Calculated properties

## NaRh₂(P₂O₇)₂ (P1̄, no. 2)
DFT (r2SCAN) results
Na-site Vzz: -1.82 ×10²¹ V/m²
asymmetry parameter of the electric field gradient at Na: 0.37
absolute value of eQV_zz/h at the sodium nucleus: 4.58 MHz
highest-frequency Na NQR line: 2.34 MHz

## TlYP₂S₆ (P2₁, no. 4)
DFT (r2SCAN) results
electron effective mass along the b axis: 1.3 m₀
effective electron mass at 12° to the [101̄] direction: 1.3 m₀
effective electron mass at 13° to the [101] direction: 2.2 m₀

## K₆Hg₃F₁₄ (P3, no. 143)
DFT (r2SCAN) results
3p orbital population per K atom (occupied states): 6.0
VBM-referenced center of mass of the occupied K 3p partial DOS: -9.96 eV
5d orbital population per Hg atom (occupied states): 9.7
VBM-referenced center of mass of the occupied Hg 5d partial DOS: -4.27 eV
2p orbital population per F atom (occupied states): 5.7
VBM-referenced center of mass of the occupied F 2p partial DOS: -1.69 eV

## NiPdNpO₆ (P3̄1c, no. 163)
hybrid DFT (HSE06) results
largest magnitude of the magnetisation integrated over one Ni-centred atomic sphere: 1.72 μB
largest magnitude of the magnetisation integrated over one Np-centred atomic sphere: 1.09 μB